1. Ca2InS2Br3 (space group C2/m, #12): r2SCAN ΔEf -1.76 eV per atom
2. TaNbS4 (space group P2/m, #10): optB86b-vdW ΔEf -1.11 eV per atom
3. Ta2RuB2 (space group P4/mbm, #127): r2SCAN ΔEf -0.73 eV per atom
4. Mg2Pd6B (space group Fm-3m, #225): r2SCAN ΔEf -0.60 eV per atom
5. KCo2Se2Br2 (space group Immm, #71): r2SCAN+rVV10 ΔEf -0.73 eV per atom
6. Li3CuBr3Cl (space group P3m1, #156): r2SCAN+rVV10 ΔEf -1.45 eV per atom
7. LuScOsPt (space group F-43m, #216): PBEsol ΔEf -0.75 eV per atom
8. PdO2 (space group Pa-3, #205): r2SCAN ΔEf -0.38 eV per atom
9. FrB3O5 (space group P41, #76): r2SCAN ΔEf -2.55 eV per atom
10. ZrTiSe4 (space group P2/m, #10): r2SCAN+rVV10 ΔEf -1.42 eV per atom
11. Rb2InBrCl2 (space group Immm, #71): r2SCAN ΔEf -1.71 eV per atom
12. NaInTeSe (space group I212121): r2SCAN ΔEf -0.87 eV per atom